We ran PBEsol on GeHgTe4Zn [C2] and found that its average distance from Zn to its 4 nearest neighbors is 2.673 Å. We ran HSE06 on CdHg2Mg2S8Zn3 [Pm] and found that its average distance from Zn to its 4 nearest neighbors is 2.392 Å and its average distance from Cd to its 4 nearest neighbors is 2.535 Å.